Simulation summary

Compound  Symmetry  Case  Functional  Result
Ni  Fm-3m  P migration by the interstitial mechanism, ferromagnetic, at the highest saddle for diffusion in three dimensions, P next to 6 Ni  RPBE  energy ħω of the lower of the two P modes transverse to the diffusion path (frozen lattice) 41 meV; ħω of P (stiffer of two modes perpendicular to the path, fixed host) 73 meV
titanium nitride  Fm-3m  P interstitial defect, minimum-energy configuration, P_N plus kicked-out N, P coordination 6 Ti + 2 N, off-lattice host N  r²SCAN  smallest ħω of the three localized P modes in a rigid host lattice 52 meV; intermediate ħω of the three localized P modes in a rigid host lattice 59 meV; ħω_max of the three P modes (fixed host) 61 meV
Mo3Al  Pm-3n  P migration by the interstitial mechanism, at the highest saddle for diffusion in three dimensions, P next to 6 Mo and 1 Al, host Mo displaced off the lattice sites  r²SCAN  energy ħω of the lower of the two P modes transverse to the diffusion path (frozen lattice) 39 meV; ħω of P (stiffer of two modes perpendicular to the path, fixed host) 76 meV
tantalum nitride  P-62m  P diffusing interstitially, P substitutional on a N site by kick-out in the ground state, highest saddle of [001] migration, P coordinated by 5 Ta + 5 N, host N atoms off their lattice sites  r²SCAN  smallest ħω of the three localized P modes in a rigid host lattice 56 meV; intermediate ħω of the three localized P modes in a rigid host lattice 61 meV; ħω_max of the three P modes (fixed host) 63 meV
iridium monosilicide  Pnma  P interstitial defect, minimum-energy configuration, P_Si plus kicked-out Si, P coordination 6 Ir + 2 Si, off-lattice host Si  r²SCAN  smallest ħω of the three localized P modes in a rigid host lattice 38 meV; intermediate ħω of the three localized P modes in a rigid host lattice 44 meV; ħω_max of the three P modes (fixed host) 51 meV